Calculated properties

Crystal	Space group	System	Functional	Result
CuZnZr	#187	-	MS-PBEl	volume 15.9 Å³/atom
Bi3YO4Se2	#38	-0.5% biaxial strain in the (001) plane	PBEsol	static dielectric constant 64.4